Formula; Symmetry; System; Functional; Result
hexagonal Mg₂BC; P6₃/mmc; -; r2SCAN+rVV10; "chroma C* 8; lightness L* 87; redness a* 7; yellowness b* -4; least plasma energy over polarisations 7.27 eV; share of sunlight that a flat surface absorbs 20 %"
SrPtB; P-6m2; wavelength: 532, thickness: 10; GGA-PBEsol; "chroma C* 7; share of sunlight that a flat surface absorbs 41 %; transmittance of daylight through a film 10 nm thick 32 %; width of the hyperbolic range of photon energy 0.88 eV; contrast of the reflectance between polarisations at 532 nm 27 points"
orthorhombic Ga₄Al₆Sn; Immm; wavelength: 633, thickness: 10; r²SCAN; "chroma C* 0.00; share of sunlight that a flat surface absorbs 10 %; transmittance of daylight through a film 10 nm thick 8 %; width of the hyperbolic range of photon energy 0.00 eV; contrast of the reflectance between polarisations at 633 nm 4 points; mean absorption of a small sphere in water from 400 to 700 nm 3.0 μm² per μm³"
Ti2AlC MAX phase; P63/mmc; wavelength: 450, thickness: 10; GGA-PBE; "chroma C* 4; share of sunlight that a flat surface absorbs 49 %; transmittance of daylight through a film 10 nm thick 25 %; width of the hyperbolic range of photon energy 0.00 eV; contrast of the reflectance between polarisations at 450 nm 6 points"
rhombohedral YZrSe₂; R-3m; wavelength: 633, thickness: 10; GGA-PBEsol; "chroma C* 23; share of sunlight that a flat surface absorbs 30 %; transmittance of daylight through a film 10 nm thick 55 %; width of the hyperbolic range of photon energy 0.00 eV; contrast of the reflectance between polarisations at 633 nm 2 points; mean absorption of a small sphere in water from 400 to 700 nm 44.1 μm² per μm³"
tetragonal LaZn₂Al₂; I4/mmm; wavelength: 633, thickness: 10; GGA-PBEsol; "chroma C* 1; share of sunlight that a flat surface absorbs 38 %; transmittance of daylight through a film 10 nm thick 17 %; width of the hyperbolic range of photon energy 0.00 eV; contrast of the reflectance between polarisations at 633 nm 7 points"
orthorhombic ZrOsBe; Pnma; wavelength: 450, thickness: 10; GGA-PBEsol; "chroma C* 2; share of sunlight that a flat surface absorbs 40 %; transmittance of daylight through a film 10 nm thick 16 %; width of the hyperbolic range of photon energy 0.00 eV; contrast of the reflectance between polarisations at 450 nm 10 points"
ScTiRh5P2; P4/mmm; wavelength: 405, thickness: 10; r²SCAN; "chroma C* 1; share of sunlight that a flat surface absorbs 40 %; transmittance of daylight through a film 10 nm thick 13 %; width of the hyperbolic range of photon energy 0.00 eV; contrast of the reflectance between polarisations at 405 nm 4 points"